| compound | space group | system | theory | remark | electron effective mass [m₀] | expt. |
|---|---|---|---|---|---|---|
| LaSc2GaO6 | R3 | - | PBE | doubtful | 4.02 | - |
| NaO3Br | P213 | - | PBE+D4 | - | 2.22 | - |
| SnSi<sub>2</sub>O<sub>6</sub> | #21 | - | PBEsol | - | 0.62 | - |
| AgAlTe2 | Fdd2 | - | r2SCAN | - | 0.14 | - |
| In<sub>5</sub>GaAl<sub>4</sub>P<sub>4</sub>As<sub>6</sub> | #6 | - | PBEsol | - | 0.06 | - |
| Hf<sub>3</sub>ZrS<sub>4</sub>Se<sub>4</sub> | #156 | - | PBE+D3(BJ) | - | 0.50 | - |
| alpha-cristobalite SiO<sub>2</sub> | - | - | r2SCAN | - | 0.53 | SiO2 (amorphous): electron mass = 0.5 m_e (film, tunnelling effective mass, thermally grown thin oxide, Fowler-Nordheim tunnelling) |
| Yb<sub>4</sub>Se<sub>3</sub>S | #221 | - | r²SCAN+rVV10 | - | 0.33 | - |
| Hf<sub>2</sub>ZrTi<sub>2</sub>S<sub>10</sub> | #5 | ultrathin sheet, 2 ML | rev-vdW-DF2 | doubtful | 0.51 | - |
| CaBi2O6 | Pmn21 | - | r2SCAN | - | 0.85 | - |
| CuI | #156 | - | LDA | - | 0.20 | CuI (F-43m): electron mass = 0.33 m_e (weighted average over directions) |
| TiWO<sub>5</sub> | #31 | - | r2SCAN | - | 0.84 | - |